Simulation summary

Q: What does LDA on r2SCAN+rVV10 geometries give for a freestanding (001)-oriented HfO2 thin film 2 cation layers thick, cut from the ferroelectric orthorhombic Pca2_1 phase (c as polar axis, both surfaces F-substituted, each with 2 × (2 F for one O) per 26 Å², P+ and P− faces as cut) (remark: not checked against measurements; the film left that phase as it relaxed, and what it became depends on the search; rough, as the bare film leaves this phase)?
A: The oxygen-to-fluorine substitution energy of the bare film per O replaced by 2 F (reactant HF, byproduct H2O, negative if favorable) is -2.593 eV.